{"formula": "C5H4N2O3Se2", "sg": "P-1", "xc": "r2SCAN+D4", "remark": "doubtful", "hole effective mass (harmonic mean over directions) [m₀]": 2.483}
{"formula": "yttrium oxide bromide", "sg": "P4/nmm", "case": "on the lattice of SbOBr", "xc": "r2SCAN+rVV10", "hole effective mass (harmonic mean over directions) [m₀]": 1.051}
{"formula": "C10H12N2", "sg": "P21/c", "case": "at 1 GPa", "xc": "rVV10", "hole effective mass (harmonic mean over directions) [m₀]": 1.781}
{"formula": "C2H7N3Se2", "sg": "P-1", "xc": "vdW-DF2", "remark": "doubtful", "hole effective mass (harmonic mean over directions) [m₀]": 2.658}
{"formula": "AlPSSe3", "sg": "P1", "xc": "HISS+SOC", "remark": "doubtful", "hole effective mass (harmonic mean over directions) [m₀]": 1.023}
{"formula": "potassium hexafluoropalladate(IV)", "sg": "Fm-3m", "xc": "SCAN+rVV10", "hole effective mass (harmonic mean over directions) [m₀]": 4.491}
{"formula": "chromium monoxide", "sg": "P42/mmc", "case": "-1.6% biaxial strain in the (001) plane", "xc": "r2SCAN", "remark": "doubtful", "hole effective mass (harmonic mean over directions) [m₀]": 3.419}
{"formula": "monoclinic magnesium tungsten oxide", "case": "+0.5% biaxial strain in the (001) plane", "xc": "PBEsol", "remark": "doubtful", "hole effective mass (harmonic mean over directions) [m₀]": 2.469}